Computed values

At the DFT-r2SCAN level, LaTiAsO2 in Cmcm shows a CIELAB lightness L* of 64, a color coordinate a* of 3, a CIELAB yellow-blue coordinate b* of -6 and a C* (CIELAB color) of 7.

At the r2SCAN+rVV10 level, Sr2AgAu4Sb3 in P-4m2 shows a CIELAB lightness L* of 76, a color coordinate a* of -1, a CIELAB yellow-blue coordinate b* of -1 and a C* (CIELAB color) of 1.